We ran r2SCAN+rVV10 on a (01-12) slab of Ra2Ba4Au3Sb3 in P-3m1 and found that its surface energy σ is 0.60 J/m2.